Computed values

Crystal, Space group, Method, Calculated E_g (direct) [eV]
monoclinic HfSnSiO6, P2, PBE0@PBE, 5.888